Computed values

At the HSE06+D3 level, rhombohedral Bi2MgSe2S2 (space group R-3m) shows a magnetic moment of 0.00 μ_B/atom. At the r2SCAN+rVV10 level, Cu2PdTe2I2 (space group P-3m1) shows a magnetic moment of 0.00 μ_B/atom. According to hybrid DFT (HSE06), orthorhombic CsK2Lu3O6 (space group Cmcm) has a magnetic moment of 0.00 μ_B/atom. According to r2SCAN+rVV10, Bi2PdO4 (space group P4/ncc) has a magnetic moment of 0.00 μ_B/atom.